Computed values

When a surface In atom (bonded to 5 O, and to O of the adsorbate; 1.0 Å below the adsorbate-free surface's top heavy atom; one of 3 alike) beside reacted H2O2 (split into HO2 (on In) and H (on O)) on uncovered (111) face of In2O3 in its bixbyite form (coverage 0.56 per nm²) is calculated with r²SCAN ΔSCF on r²SCAN+rVV10 geometries (remark: its calibration, in a metal, may not carry over; other products may be lower), the In 3d5/2 core ionization energy (relative to the vacuum level of the surface with no adsorbate, calibrated using one experimental peak) is 449.59 eV.